DFT results

Crystal	Space group	System	experiment	Theory	Remark	Electron affinity [eV]
triclinic In6HgTe4	P-1, no. 2	(110)-oriented surface, 4.0 Å film	-	hybrid DFT (HSE06)	doubtful: this k-mesh is coarse for a metal	4.0
monoclinic Cd2Hg2ZnS5	Cm, no. 8	(010)-oriented surface, 6.1 Å film	-	optB88-vdW	-	4.4
monoclinic KAsF6	C2/m, no. 12	(010)-oriented surface, 11.5 Å film	-	hybrid DFT (HSE06)	-	2.9
monoclinic MgPb2SnSe4	C2/m, no. 12	(010)-oriented surface, 10.4 Å film	-	hybrid DFT (HSE06)	-	4.0
monoclinic ordered WS1.5Se0.5	Pc, no. 7	two-dimensional structure, 2 layers	-	revTPSS	doubtful	3.5
monoclinic K2CN2	C2/m, no. 12	(100)-oriented surface, 5.4 Å film	-	DFT-PBEsol	-	0.6
tetragonal AgBiOSe	P4/nmm, no. 129	(101)-oriented surface, 3.7 Å film	-	HSEsol+SOC	-	3.4
GeAsSe	-	two-dimensional structure	-	DFT (LDA)	-	4.3
monoclinic SrTiO3	P21/m, no. 11	(010)-oriented surface, 3.8 Å film	SrTiO3 (perovskite, Pm-3m): electron affinity 4.1 eV	DFT (r2SCAN)	-	1.4
MgCN2	R-3m	(11-20) surface, 8.2 Å film	-	DFT (r2SCAN)	-	1.5
trigonal Ca2CdI6	P-31m, no. 162	two-dimensional structure, 2 layers	-	r²SCAN+D3(BJ)	-	3.7
orthorhombic GeSSe	Pmm2, no. 25	two-dimensional structure, 3 layers	-	HSE06+D3	doubtful	3.7
Ba4SbTe2Cl	I4/mmm	(100) surface, 6.9 Å film	-	hybrid DFT (HSE06)	-	2.1
MgAgCl3	R-3	(11-20) surface, 13.0 Å film	-	HISS	-	3.4
monoclinic Mg2V3O8	C2/m, no. 12	(100)-oriented surface, 9.8 Å film	-	DFT (r2SCAN)	-	3.0
CuSO4	-	two-dimensional structure	-	hybrid DFT (HSE06)	-	5.5